Simulation summary

[HSE12s] Mg2Au3Bi [P4/mmm]: average DOS within approximately ±0.2 eV of the Fermi level = 0.328 states/eV per atom